{"formula": "PdAuGaSb", "sg": "P3m1, #156", "xc": "PET-OMAD-S (machine-learned potential)", "incompressibility [GPa]": 106}
{"formula": "AlBNAs", "sg": "R3m, #160", "xc": "DFT-PBEsol", "incompressibility [GPa]": 153}
{"formula": "GaAl2N3", "sg": "I4/mmm, #139", "case": "-2.25% biaxial strain in the (100) plane", "xc": "DFT-PBEsol", "incompressibility [GPa]": 294}
{"formula": "B2 YZn", "sg": "Pm-3m, #221", "xc": "DFT-PBEsol", "incompressibility [GPa]": 67, "observed": "bulk modulus = 62 GPa"}
{"formula": "TiWMoAl", "sg": "F-43m, #216", "xc": "EAM (force field)", "incompressibility [GPa]": 161}
{"formula": "W4Al2CN", "sg": "P-3m1, #164", "xc": "DFT-PBEsol", "incompressibility [GPa]": 259}
{"formula": "ordered HgTe0.25S0.75", "sg": "P-43m, #215", "xc": "PET-OMAD-S (machine-learned potential)", "incompressibility [GPa]": 52}
{"formula": "AlSb", "sg": "F-43m", "case": "-3% uniaxial strain along [110]", "xc": "DFT-PBEsol", "incompressibility [GPa]": 58, "observed": "unstrained AlSb (zincblende, F-43m): bulk modulus = 59 GPa"}